compound, space group, system, method, remark, result
Mo, Im-3m, "cleavage on the (310) plane, cut between atomic planes 1.00 Å apart", r2SCAN, not checked against measurements; r2SCAN probably overstates the clean faces' magnetism, ideal work of separation to form two surfaces relaxed with (1×1) periodicity 6.73 J m⁻²; ideal work of separation W_sep to create two unrelaxed surfaces 7.41 J m⁻²; ideal cleavage strength (rigid separation) 41.2 GPa; separation δ at maximum traction 0.6 Å; unrelaxed cleavage energy per broken bond 0.73 eV
ScSn2, I41/amd, r2SCAN structure, r²SCAN + Boltzmann transport with a constant relaxation time, this method missed its lab check on Hall coefficients for a constant mean free path; so anisotropic that a polycrystal's value can lie far from the mean, "weak-field ordinary Hall coefficient at 295 K with the magnetic field along the a axis -2.87 ×10⁻¹⁰ m³/C; low-field ordinary RH (295 K, H ∥ c) -0.721 ×10⁻¹⁰ m³/C; direction-averaged ordinary low-field Hall coefficient RH at 295 K (negative for electrons) -2.15 ×10⁻¹⁰ m³/C"
bare Ru(0001), -, "reaction HfCp(NMe2)3 → C11H22HfN3* + H* (by C-H scission; HfCp(NMe2)3 = (cyclopentadienyl)tris(dimethylamido)hafnium) at a full inhibitor layer of butylphosphonic acid (bound by BuPO3H2 → PC4H10O3* + ½ H2; 5.7 per nm²), less one molecule per cell,, 1.57 nm² cell", r²SCAN+rVV10, "not checked against measurements; from a constrained structure, not a true saddle; the reference layer relaxed to a lower form", "energy of the transition state with respect to the separated reactants 4.19 eV; activation barrier relative to the adsorbed state 4.83 eV; transition-state energy difference between the inhibited and uninhibited surfaces (inhibited − uninhibited, each at its best site) 7.24 eV"
the gas-phase reaction ZrMe(NMe2)3 → Zr(NMe2)3 + Me, -, -, a collision-limit estimate on ωB97M(2)//PBE0-D3(BJ), not checked against measurements, "log10 k∞ (s⁻¹), upper bound, 200 °C -16.3; log10 k∞ (s⁻¹), upper bound, 300 °C -10.3; log10 k∞ (s⁻¹), upper bound, 400 °C -6.1"
+2 charged peroxide defect (self-trapped holes) in amorphous indium gallium zinc oxide (In:Ga:Zn = 2:1:3), -, "on atoms within a few Å of an O site at the top of the valence band, originally bonded to Zn at 2.00 Å, Zn at 2.00 Å, Zn at 2.05 Å, In at 2.14 Å, Fermi level at the conduction band minimum, against the perfect film", HSE06, "a learned potential made the glass; not checked against measurements, and a related check on crystals missed; one site in one model", formation energy at charge +2 2.83 eV
"Si(100)-(2×1), with one OH and one H on each dimer, and every OH on the same side of the row", -, "band of the Si-H stretch of SiH bonded to three Si (2 modes per cell) at the reacting site before the step O-H* + MoO2Cl2 → O-MoO2Cl* + HCl, 1.2 nm² cell", PBEsol, not checked against measurements, infrared intensity per cell for polarization perpendicular to the surface 28 km/mol
BuOH adsorbed on amorphous SiO2 with 4.1 OH per nm², -, "molecular adsorption, coverage 0.69 nm⁻²", r²SCAN+rVV10, "one small patch, and a learned potential made the glass; the surface is metastable, as it has a lower form", net Bader charge of the adsorbate 0.05 e; vacuum level shift upon adsorption -0.16 eV
cyclo[C(CHC)CCHCHCH](ads) on Rh(211), -, -, RPBE//rev-vdW-DF2, the same calculation in rev-vdW-DF2 missed its lab check, formation energy with CH4(g) and H2(g) as reference states 9.33 eV
gas-phase reaction S(NMe2)2 → SH(NMe2) + MeN=CH2, -, -, PBE0-D3(BJ), not checked against measurements, reaction enthalpy ΔHr at T = 298 K 73.9 kJ/mol; molar reaction entropy Δ_rS_m at 298 K and 1 bar 178 J/(mol K)
"polar orthorhombic (Pca21) HfO2 with Si on 6.25% of the cation sites, with the dopants filling adjacent cation planes in turn, normal to the polar phase's c axis", -, "stress-free, Hf30Si2O64 cell, uniform polarization reversal with oxygen crossing the cation planes, through Pbcm", r²SCAN+rVV10, not checked against measurements, "ferroelectric switching barrier 203.7 meV per formula unit; energy of the switched state referenced to the as-built state, dopants staying on the same sites 0.0 meV per formula unit; spontaneous polarization Ps (half the switched charge along c) 76.2 μC cm⁻²"
4H-SiC, P6_3mc, "(O_i + Mg_Si) complex, 4H polytype, charge -2, C1 symmetry, local vibrational mode: the highest of 2 found about its light atoms, mainly a stretch of C-O", PBEsol at r²SCAN's lattice, -, harmonic wavenumber 1221 cm-1
low-density amorphous InGaZnO4 (5.24 g/cm³), -, "O atom (bonded to 2 Ga and 1 Zn; 3.58 Å from the defect) at an O vacancy holding two H (charge +2; as one H on metal and a hydroxyl; the missing O was bonded to 2 Ga and 1 Zn; nearest metals Ga at 1.7 Å, Ga at 1.9 Å, In at 4.0 Å, Ga at 4.0 Å and Zn at 4.2 Å)", LAK on r²SCAN geometries, such values missed their lab check; a learned potential made the glass, ¹⁷O QCC (C_Q) 4.54 MHz